Crystal  Symmetry  System  Functional  Remark  Result
InAlS2  C2/m  I substituting for S (2-fold site), 1 in 16  HSE06  -  near-Fermi-level density of states (DOS, window half-width ≈ 0.4 eV) 0.051 states/eV per atom
CaLa3Te4  Cmmm  neutral Te vacancy (next to 2 Ca and 4 La), 32-atom cell  r2SCAN  -  near-Fermi-level density of states (DOS, window half-width ≈ 0.4 eV) 0.630 states/eV per atom
Mg2Sc3Hf  P4/mmm  -  r2SCAN-L  -  near-Fermi-level density of states (DOS, window half-width ≈ 0.4 eV) 1.082 states/eV per atom
Hf12NiPd11Ga12  P3  -  r2SCAN  -  near-Fermi-level density of states (DOS, window half-width ≈ 0.4 eV) 0.368 states/eV per atom
MnP-type zirconium monotelluride  Pnma  -  vdW-DF-cx  -  near-Fermi-level density of states (DOS, window half-width ≈ 0.4 eV) 0.484 states/eV per atom
MgAu5As  P4/mmm  -  PBEsol  -  near-Fermi-level density of states (DOS, window half-width ≈ 0.4 eV) 0.360 states/eV per atom
Sn8As6SeS  Immm  -  optPBE-vdW  -  near-Fermi-level density of states (DOS, window half-width ≈ 0.4 eV) 0.442 states/eV per atom
θ-CuGa2  P4/mmm  -  v2-sregTM  -  near-Fermi-level density of states (DOS, window half-width ≈ 0.4 eV) 0.261 states/eV per atom
PtPd8As2  P-1  -  SOGGA  -  near-Fermi-level density of states (DOS, window half-width ≈ 0.4 eV) 0.713 states/eV per atom
CaYPd6  P4/mmm  Zr substituting for Ca, 1 in 4  PBEsol  -  near-Fermi-level density of states (DOS, window half-width ≈ 0.4 eV) 0.731 states/eV per atom
CoCuAl  F-43m  Pt substituting for Cu, 1 in 8  PBEsol  doubtful  near-Fermi-level density of states (DOS, window half-width ≈ 0.4 eV) 1.054 states/eV per atom; spin polarization near the Fermi level -3.78 %; net spin magnetisation per cell 1.069 Bohr magnetons; maximum atom-resolved spin moment 0.996 Bohr magnetons
AlB3P2As2  P3m1  -  PBEsol  -  near-Fermi-level density of states (DOS, window half-width ≈ 0.4 eV) 0.201 states/eV per atom
Mg3Pd12Ag  P4/mmm  neutral vacant magnesium site (site 1 of 2), 32-atom cell  PBEsol  -  near-Fermi-level density of states (DOS, window half-width ≈ 0.4 eV) 0.912 states/eV per atom
AuAl  P-6m2  In substituting for Al, 8.33% In  PBEsol  -  near-Fermi-level density of states (DOS, window half-width ≈ 0.4 eV) 0.274 states/eV per atom
RuWO5  Amm2  -  PBEsol  -  near-Fermi-level density of states (DOS, window half-width ≈ 0.4 eV) 0.257 states/eV per atom
TiSi2  P3212  Pb substituting for Si, 1 in 18  PBEsol  -  near-Fermi-level density of states (DOS, window half-width ≈ 0.4 eV) 0.428 states/eV per atom